Calculated properties

When Na₃LiHf₂O₆ (C2/m) is calculated with r2SCAN, the electron mass parallel to the b-axis is 0.90 mₑ, the effective mass of electrons at an angle of 12° to the normal of the (100) plane is 1.1 mₑ and the electron effective mass along a direction 12° from [001] is 1.8 mₑ.